DFT results

vdW-DF predicts that a neutral Ag antisite on the Sn site (Ag_Sn) (site 1 of 2) in AgSn₄Sb₅ (space group I4/mmm, tetragonal) (simulation box of 50 atoms) has a density of states within about 0.4 eV of the Fermi level of 0.497 states/eV per atom.

r²SCAN+D3(BJ) predicts that In incorporated on the Al sublattice (In_Al) in ordered Ga₀.₇₅Al₀.₂₅N (space group Fmm2, orthorhombic) (1-in-4 replacement) (remark: doubtful: it includes the strain energy of another functional's geometry) has a substitution energy of 3.6 eV.

r2SCAN gives Y incorporated on the La sublattice (Y_La) in LaMnNP (space group P4/nmm, tetragonal) (1-in-8 replacement) a density of states within about 0.4 eV of the Fermi level of 0.183 states/eV per atom, a spin polarisation near the Fermi level of 10.03 %, a net spin moment of the cell of 14.91 μB and a largest spin moment on one atom of 2.011 μB.

PBEsol gives a neutral Co antisite on the Al site (Co_Al) in FeCoAl₂ (space group P4/mmm, tetragonal) (biaxial ε∥ = +2.25% on (001), 32 atoms/cell) a mean outward shift of the defect site's first shell of neighbours of -0.016 Å and a largest shift of a host atom of 0.058 Å.

LDA predicts that the (010) surface of Ca2AuGa (space group Amm2) (8.2 Å film) (remark: doubtful: it includes the strain energy of another functional's geometry) has a surface energy of 0.9 J/m2.

TM predicts that N substituting for O in Hg5O4Cl2 (space group Ibam) (1 in 16) has a calculated widest gap near the Fermi level of 0.497 eV and a calculated gap between filled and empty levels of 0.497 eV.

TM predicts that Cu₃NiSe₄ (space group P4̄3m, cubic) has a formation energy of -0.1 eV/atom.

HSEsol gives a (101̄0) slab of Ca₂Ag (thickness t ≈ 7 Å) a density of states within about 0.2 eV of the Fermi level of 0.726 states/eV per atom.

AM05 gives Cu₃Sn (space group P6₃/mmc, hexagonal) a density of states within about 0.4 eV of the Fermi level of 0.256 states/eV per atom.

r2SCAN gives Pd₅Au₂Te(100) (space group I4/mmm, tetragonal) (film 10.2 angstroms in thickness) a mean distance to the nearest neighbour of 2.748 Å, a distance between the film's outermost nuclei of 8.275 Å and a shortest distance between two atoms of 2.639 Å.

MACE-MPA-0 (machine-learned potential) predicts that Sc₅Pd₄Al (space group P4/mmm, tetragonal) has a volume of 18 Å³/atom.

HSE06 predicts that Li₂ThAs₂ (space group P3̄m1, trigonal) has a calculated widest gap near the Fermi level of 1.482 eV and a calculated gap between filled and empty levels of 1.482 eV.